First-principles data

| formula | space group | system | theory | result |
|---|---|---|---|---|
| rhombohedral ZnIn4P4S(11-20) surface | No. 160 | 4.1 Å slab | HSE12s | electron affinity 3.49 eV |
| rhombohedral Y3Sc2In2N7 | No. 160 | neutral hydrogen interstitial, 42-atom supercell, elemental reference states | PBEsol | defect formation energy 0.82 eV |
| Mg3Sc9O2 | P-3m1 | - | r2SCAN | density of states within about 0.4 eV of the Fermi level 0.891 states/eV per atom |
| LiMnF4 | P21/c | (010) surface, 4.6 Å film | r2SCAN+rVV10 | electron affinity 5.20 eV |
| tetragonal W2Ag2CuAl3 | No. 99 | substitutional titanium on the tungsten site (next to 4 Ag, 4 Al and 4 Cu), substitution level 1/8 | r2SCAN | lattice constant a 3.799 Å; lattice constant c 8.430 Å; mean distance from the doped site to its 12 nearest neighbours 2.769 Å; change in volume per atom 0.404 % |
| Hf5N4 | R-3m | Zr substituting for Hf (site 1 of 3), 1 in 20 | HSE06 | density of states within about 0.4 eV of the Fermi level 0.353 states/eV per atom |
| monoclinic La4Pd2Sn5(110) surface | No. 12 | 8.6 Å slab | r2SCAN+SOC | work function 3.82 eV |
| SrGa4O7 | C2/c | Ca substituting for Ga (site 2 of 2), 1 in 8 | LDA | net spin moment of the cell 1 μB; largest spin moment on one atom 0.464 μB |